Computed values

1. NbRhSb (space group F-43m): r2SCAN meta-GGA volume 19.8 A^3/atom
2. FeSbO₄ (space group I4₁md, tetragonal): r2SCAN+U mass density 6.03 g/cm^3 [measured: FeSbO4 (rutile, P42/mnm): density = 6 g/cm³ (powder)]
3. TlReOCl₅ (space group Cc, monoclinic): r2SCAN+rVV10 ΔEf -1.12 eV/atom
4. AlWReO8 (space group P3m1): r2SCAN+rVV10 net magnetization 0.00 μ_B/atom